First-principles data

| Compound | System | Method | Remark | Result |
|---|---|---|---|---|
| aqueous HO2⁻ oxidation of the Si–Ge bond in SiGe below its native oxide (modeled by the cluster Si(OSiH3)2(GeH3)-GeH3) | stepwise oxidative pathway, 1 M etchant, 3 added explicit waters | ωB97M-V/SMD//B3LYP-D4 | this method missed its lab check | complexation free energy at 25 °C (reactant complex minus separated reactants) 23.8 kJ/mol; ΔG(separated reactants → intermediate adduct) at 25 °C -6.9 kJ/mol; TS2 free energy at 25 °C referenced to infinitely separated reactants (Ge-O bond making, Si-Ge and O-O bond breaking) 10.1 kJ/mol; Gibbs free energy of the product complex relative to the separated reactants at 25 °C -474.6 kJ/mol |
| W (110), bare | reaction [C4H7O]* + MoO2Cl2 → Cl* + [C4H7O]MoO2Cl* at a full inhibitor layer of butanal (bound by butanal → C4H7O* + ½ H2; 4.0 per nm²), surface cell area 1.48 nm² | optB88-vdW//r2SCAN+rVV10 | not checked against measurements; a higher saddle may lie on the way | TS energy relative to separated reactants -0.22 eV; activation energy from the adsorbed state 1.14 eV |